Formula, Case, Method, Remark, Charge state of lowest formation energy for EF from Ev to Ec of monolayer WS2 [e]
O dangling bond (backed by two Hf) with F in place of the O near the interface of amorphous HfO2 on monolayer WS2, "a-HfO2 side of interface 2, d = 1.5 Å", HSE06+D3(BJ), one site in one model; shallow levels aren't counted, 0.00